DFT results

When the gas-phase reaction AlCpCl2 → AlCpCl + Cl is calculated with a collision-limit estimate on ωB97M-V//PBE0-D3(BJ) (remark: not checked against measurements), the log10 of an upper bound on the high-pressure rate constant in s⁻¹ at 200 °C is -36.1, the log10 of an upper bound on the high-pressure rate constant in s⁻¹ at 300 °C is -26.8 and the log10 of an upper bound on the high-pressure rate constant in s⁻¹ at 400 °C is -20.4.

We ran r²SCAN on oxygen interstitial defect in amorphous In-Ga-Zn oxide of metal composition In:Ga:Zn = 1:3:6 (at a site where it rests at charge 0 as a peroxide ion, with O bonded to Ga at 1.92 Å, Zn at 2.13 Å, Zn at 2.19 Å, and O bonded to Zn at 2.08 Å, Ga at 2.08 Å) (remark: a learned potential made the glass; not checked against measurements, and a related check on crystals missed; one site in one model; includes a lasting rearrangement of the glass) and found that its ε(0/-2) − Ev is 0.28 eV.

We ran collision-limit rate theory on CCSD(T)//ωB97X-D3(BJ) on the gas-phase ligand exchange AlH(CH3)2 + AlH(CH3)2 → AlH2(CH3) + Al(CH3)3 (remark: not checked against measurements; no saddle was found, and the real rate may be far lower; the pair may be trapped as a complex) and found that its log10 k∞ at 100 °C (upper limit, k∞ in cm³ molecule⁻¹ s⁻¹) is -10.2, its log10 k∞ at 200 °C (upper limit, k∞ in cm³ molecule⁻¹ s⁻¹) is -10.1, its log10 k∞ at 300 °C (upper limit, k∞ in cm³ molecule⁻¹ s⁻¹) is -10.1 and its log10 k∞ at 400 °C (upper limit, k∞ in cm³ molecule⁻¹ s⁻¹) is -10.0.

When a Ga atom (bonded to 4 O; 1.93 Å from the defect) at an O vacancy holding one H (charge +1; as H on metal; the missing O was bonded to 2 In and 1 Ga; nearest metals Ga at 1.9 Å, In at 2.4 Å, In at 2.9 Å, Zn at 3.3 Å and Zn at 4.0 Å) in amorphous InGaZnO4 of low density (4.75 g/cm³) is calculated with r²SCAN (remark: not checked against measurements; a learned potential made the glass; without the cell's charged background, about 0.2 eV higher per unit of positive charge; with the core hole its sign may differ), the initial-state gallium 1s core-electron binding energy minus its mean value in the film without defects is 0.12 eV and the ΔEB(Ga 1s, initial state) with respect to the same site in the defect-free cell is -0.22 eV.

When gaseous AlH(OSiH3) (name: hydrido(siloxo)aluminium) is calculated with binary-encounter-Bethe (BEB) theory on Hartree-Fock orbitals with an ωB97M-V threshold (remark: not checked against measurements), the total ionization cross section at an incident electron energy of 8 eV is 0.0357 Å², the total ionization cross section at an incident electron energy of 10 eV is 0.428 Å², the total ionization cross section at an incident electron energy of 12 eV is 0.768 Å², the total ionization cross section at an incident electron energy of 15 eV is 1.82 Å², the total ionization cross section at an incident electron energy of 20 eV is 3.95 Å² and the total ionization cross section at an incident electron energy of 30 eV is 6.77 Å².

When HfF4 adsorbed on amorphous SiO2 with 4.1 OH per nm² (coverage 0.69 per nm², intact) is calculated with r2SCAN+rVV10 (remark: this method missed its lab check; one small patch, and a learned potential made the glass; the surface is metastable, as it has a lower form), the adsorption energy E_ads (negative = exothermic) is -1.68 eV.

When an adlayer of N(CH3)3 on Rh(111) (1.01 nm² cell) is calculated with r2SCAN+rVV10//rev-vdW-DF2 (remark: the slab's lower magnetic state isn't used), the average chemisorption or physisorption energy per adsorbate at 1.0 per nm², negative if bound is -1.60 eV, the average chemisorption or physisorption energy per adsorbate at 2.0 per nm², negative if bound is -1.39 eV and the average chemisorption or physisorption energy per adsorbate at 3.0 per nm², negative if bound is -1.20 eV.

We ran PBEsol + Boltzmann transport with a constant mean free path on AlYGe (Cmcm) (r2SCAN cell and atomic positions, with b > c > a) (remark: not checked against measurements) and found that its transverse ordinary magnetoresistance Δρ/ρ0 (three-axis mean, B × mean free path = 100 T·nm) is 1.7 %, its transverse ordinary magnetoresistance Δρ/ρ0 (three-axis mean, B × mean free path = 1000 T·nm) is 41 %, its longitudinal orbital magnetoresistance Δρ/ρ at Bℓ = 100 T nm, averaged over three axes is 0.61 % and its longitudinal orbital magnetoresistance Δρ/ρ at Bℓ = 1000 T nm, averaged over three axes is 15 %.

We ran transition-state theory on ωB97M-V//r2SCAN+rVV10 on the reaction N-H* + HfCpCl3 → N-Hf(C5H5)Cl2* + HCl (HfCpCl3 = trichloro(cyclopentadienyl)hafnium) on a-Si₃N₄ with 4.3 NH₂/nm² and 4.3 NH/nm² (at a gas pressure of 10 Pa, in a 1.16 nm² simulation cell) (remark: r2SCAN+rVV10 missed its lab check on sticking probabilities; its edge-sharing tetrahedra may be unusually reactive; one patch of a glass that a learned potential made; the adsorbed by-product has given its proton to another atom; the slab has a lower form) and found that its log10 of the reverse rate constant in s⁻¹ at 250 °C is 10.5.

When the gas-phase reaction MoOF4 + cyclo[NHSiH2NHSiH2] → MoO(NHSiH2NHSiH2F)F3 (second reactant: a molecular model of a silazane ring of two Si; surface modeled: silicon nitride) is calculated with ωB97M-V//ωB97X-D3(BJ), the κ_Eckart (highest TS, 100 °C) is 1, the κ_Eckart (highest TS, 200 °C) is 1, the κ_Eckart (highest TS, 300 °C) is 1 and the κ_Eckart (highest TS, 400 °C) is 1.

We ran PBE0-D4//rev-vdW-DF2 on solid C8H18Si2 (SMILES C[Si](C)(C)C#C[Si](C)(C)C) (crystal of discrete molecules packed in P21/c, 2 f.u. in the primitive cell) (remark: the same calculation in rev-vdW-DF2 missed its lab check on differences between like compounds; melting and decomposition are ignored; a very soft mode may overstate the entropy and pressure) and found that its base-10 logarithm of the vapor pressure in Pa at -25 °C is 1.2, its base-10 logarithm of the vapor pressure in Pa at 25 °C is 3.7, its base-10 logarithm of the vapor pressure in Pa at 75 °C is 5.4 and its T_sub(P_vap = 1 Torr) is 265 K.

When an unsupported 6-cation-layer Hf₀.₅Zr₀.₅O₂ (100) slab cleaved from the monoclinic P21/c phase (alternating Hf/Zr planes, (2×1) surface cell, no adsorbates) is calculated with r2SCAN+rVV10 (remark: not checked against measurements), the average net cation charge from Bader analysis in cation layer 1 from the surface, mean of both surfaces is 2.57 e, the average net cation charge from Bader analysis in cation layer 2 from the surface, mean of both surfaces is 2.65 e and the average net cation charge from Bader analysis in cation layer 3 from the surface, mean of both surfaces is 2.66 e.

When interstitial titanium atom at a pure-edge Lomer dislocation in silicon (Fd-3m) (Burgers vector 1/2⟨110⟩, line along ⟨110⟩, glide plane (001), core structure: 5/7 ring, one defect per 15.4 Å of line) is calculated with r²SCAN (remark: the crystal between the cell's cores is strongly sheared), the dNN(Ti) at the dislocation core, q = +1 is 2.48 Å, the Löwdin atomic charge of Ti at the dislocation core (defect charge state +1) is 0.64 e, the local magnetic moment of Ti at the dislocation core, charge state +1 (Hirshfeld partitioning) is 0.62 μB, the separation between the most favourable binding site and the centre of the dislocation core in charge state +1 is 4.4 Å and the excess Voronoi cell volume in the defect-free core at its preferred segregation site (charge state +1) is 4.6 %.

When cyclo[CCCH₂CCHCHCHCH]* on Si-terminated PtSi(011) (lattice axes b < a < c) is calculated with rev-vdW-DF2, the Bader net charge Q_ads is -1.81 e, the ΔWF on adsorption, 1.58 nm² per adsorbate is -0.55 eV and the highest unscaled harmonic adsorbate frequency ω_max is 3049 cm-1.

We ran r2SCAN+rVV10 on the reaction Hf-N + H2O → Hf-OH + H-N of one molecule with one Hf-N bond in glassy Hf₂Si₂O₅N₂ (at one 2.08 Å bond picked for a low transition state and for a low product, with the attacked Hf bonded to 3 N and 2 O, and the leaving N to 1 Si and 2 Hf at angles of 97° and 117° to the bond, in the product) (remark: a learned potential made the glass; other bonds change too; the attacked bond doesn't fully break) and found that its Bader charge on the attacked Hf atom is 2.51 e, its Bader charge on the leaving N atom is -1.86 e, its net Bader charge on the reacting molecule's O is -1.33 e and its net Bader charge on the transferring H is 0.46 e.

We ran PBE0-D3(BJ) on gaseous ZnBr2 and found that its d(Zn-Br), centre to ligand is 2.203 Å, its q_IAO of the central Zn is 1.27 e and its atoms-in-molecules (AIM) charge of the central Zn atom is 0.97 e.

When the surface reaction CH₂_ads → CH_ads + H_ads on single-crystal Co(0001) is calculated with r2SCAN+rVV10//rev-vdW-DF2 (remark: the same calculation in rev-vdW-DF2 missed its lab check), the Ea from the adsorbed reactant is 0.37 eV.

We ran LAK on r2SCAN geometries on an O atom (bonded to 2 In and 2 Ga; 2.82 Å from the defect) at interstitial H (charge -1; as a hydroxyl; nearest metals Ga at 2.3 Å, In at 2.5 Å, In at 2.7 Å, In at 2.9 Å and Zn at 3.2 Å) in amorphous In-Ga-Zn oxide (In:Ga:Zn = 2:2:1) (remark: such values missed their lab check; a learned potential made the glass; metals trap two of the electrons, and in HSE06 such forms are almost never as stable as charge +1) and found that its ¹⁷O quadrupolar coupling constant C_Q is -2.25 MHz.

We ran r2SCAN+rVV10 on fluorine-modified α-Al₂O₃(0001) (0.7 O/nm² of the bare surface replaced, each by 2 F) (1.37 nm^2 surface supercell) (remark: from a provisional projection) and found that its average Al-O back-bond ICOHP before surface modification (bonds that stay intact, surface Al that receives 1 added F) is -4.73 eV and its mean ICOHP of the intact Al–O back bonds after modification, for surface Al bonded to 1 added F is -5.10 eV.

When a parallel InSe homobilayer undergoing a sliding-induced stacking transition from AbbA BccB to AbbA CaaC (under a normal load of 4 GPa, stacking sequence read from the bottom, uppercase = anion) is calculated with rev-vdW-DF2 (remark: not checked against measurements; sensitive to the choice of valence shells), the barrier to relative in-plane translation of the layers is 67.46 meV per unit cell, the E_barrier/A for interlayer sliding is 4.785 meV Å⁻² and the maximum shear stress along the interlayer sliding path is 1030 MPa.

We ran LAK on Mo₂SbS₂ (P2₁/m) (DFT-r2SCAN optimised structure, b0 < a0 < c0) and found that its ratio λ/⟨σ⟩ of mean free path to direction-averaged conductivity (constant λ) is 28.1 ×10⁻¹⁶ Ω m².

We ran r²SCAN on an O atom (bonded to 4 Zn; 3.05 Å from the defect) at an O vacancy (charge +2; the missing O was bonded to 4 Zn; nearest metals Zn at 2.1 Å, Zn at 2.5 Å, Zn at 2.6 Å, Zn at 2.7 Å and Zn at 3.7 Å) in amorphous In-Zn-O with In:Zn = 1:5 (remark: not checked against measurements; a learned potential made the glass; includes a lasting rearrangement of the glass; without the cell's charged background, about 0.2 eV higher per unit of positive charge; with the core hole its sign may differ) and found that its initial-state oxygen 1s core-electron binding energy minus its mean value in the film without defects is 0.31 eV and its ΔEB(O 1s, initial state) with respect to the same site in the defect-free cell is 0.18 eV.

When a freestanding 0.23 nm thick membrane with (110) surface orientation, made of molybdenum disilicide (I4/mmm) (1 monolayer) is calculated with r²SCAN (remark: this method missed its lab check on elements' work functions; magnetic here, unlike the bulk, perhaps spuriously), the Φ is 4.69 eV.

We ran transition-state theory on HSE06-D3(BJ)//r2SCAN+rVV10 on the reaction HfCl4 → HfCl3* + Cl* at a full inhibitor layer of 2,2,6,6-tetramethyl-3,5-heptanedione (enol) (bound by Hthd + OH* → C11H19O2* + H2O; 1.7 per nm²), less one molecule per cell, on amorphous HfO2 with 6.7 OH per nm² (1.19 nm² cell, gas at 10 Pa) (remark: not checked against measurements; one patch of a glass that a learned potential made; with estimated vibrations) and found that its log k (base 10, k in s⁻¹) for the surface reaction from the adsorbed state at 250 °C is 7.6.

When the formation of the TiI₂⁺/O⁻ ion pair in electron collisions with free TiOI₂ molecules is calculated with PBE0-D3(BJ)//ωB97X-D3(BJ) (remark: not checked against measurements), the minimum energy thermochemically required for the reaction at 0 K is 12.69 eV.

We ran PBE0-D3(BJ) on the gas-phase reaction Se(SiH3)Cl → SeCl + SiH3 and found that its enthalpy of bond dissociation at 298 K is 288.1 kJ/mol and its entropy of reaction, ΔS_rxn (T = 298 K, P = 1 bar) is 141 J/(mol K).

We ran ωB97X-D3(BJ) on the transition state of the gas-phase reaction MoOF4 + Si(NH2)4 → MoO(NHSi(NH2)3)F3 + HF (singlet path; second reactant: a molecular model of an amino group; surface modeled: silicon nitride) and found that its breaking Mo–F bond length is 2.33 Å, its MBO of the breaking Mo–F bond is 0.37, its breaking H–N bond length is 1.34 Å, its MBO of the breaking H–N bond is 0.34, its interatomic distance R(Mo-N) of the incipient bond is 2.05 Å and its Mo–N Mayer bond order (forming bond) is 0.82.

When a single Ru adatom at a B step (with a triangular microfacet), with Bi in every third site of its edge, of Ru(0001) is calculated with RPBE (remark: the same calculation in r2SCAN+rVV10 missed its lab check on barriers; the adatom is metastable, as it's lower once it enters or rearranges the surface; it may sink or react before it hops; functionals disagree on its spin; the added element's arrangement is assumed), the upper-terrace diffusion barrier (hopping) is 0.786 eV, the diffusion barrier for hopping along the lower step edge is 0.777 eV, the barrier for adatom descent by rolling over the step edge, from the upper-edge site is 0.748 eV, the ES barrier for descent by hopping, E_saddle(step) − E_saddle(terrace) is 0.402 eV, the interlayer diffusion barrier by the exchange (push-out) mechanism, from the upper step edge is 0.554 eV and the additional step-edge barrier for exchange descent, taken as descent saddle energy minus terrace saddle energy is 0.208 eV.

We ran r2SCAN on HSE06 geometries on the fluorine interstitial complexed with nitrogen at the oxygen position in bixbyite indium oxide (Ia-3) (charge -1, spin 1/2, about C1 symmetry, nucleus: In with 5 O at 2.14 to 2.29 Å and 1 N at 2.18 Å, 2.18 Å from the atom with the most spin) (remark: a lower, rearranged state exists; the isotropic part lacks core polarization) and found that its isotropic hyperfine coupling constant a_iso for ¹¹⁵In is -164 MHz and its b(¹¹⁵In) (A∥ = a + 2b) is -3.80 MHz.

When gallium at the scandium position in cubic scandium oxide (site 8a, first coordination shell 6 × O, average site–O distance 2.12 Å) is calculated with HSE06 (remark: this charge state isn't settled), the shortest Ga–O bond length, q = +2 is 1.87 Å, the Ga off-site displacement, q = +2 is 0.32 Å, the shortest Ga–O bond length, q = 0 is 2.04 Å, the Ga off-site displacement, q = 0 is 0.00 Å, the shortest Ga–O bond length, q = -2 is 2.37 Å and the Ga off-site displacement, q = -2 is 0.26 Å.

When the nitrogen-on-oxygen substitutional defect in amorphous indium-gallium-zinc oxide (In:Ga:Zn molar ratio of 2:3:1) (O site, d(Ga–O) = 1.85, 2.02 Å and d(In–O) = 2.09 Å in the defect-free cell) is calculated with HSE06 (remark: a learned potential made the glass; not checked against measurements, and a related check on crystals missed; a single hole may be bound too weakly; one site in one model), the Ec − ε(+1/0) is 0.41 eV and the ε(+1/0) − Ev is 2.26 eV.

We ran HSE06 on interstitial H in rhombohedral LaAlO3 (R-3c) (in the lowest form on its migration path) (remark: rough, as the host's stress is far from linear; a rival form or path lies close; not checked against measurements) and found that its relaxation volume at charge +1, Fermi level at the top of the valence band is 4.1 Å^3 and its ΔV_rel (q = +1, EF = EC) is 2.7 Å^3.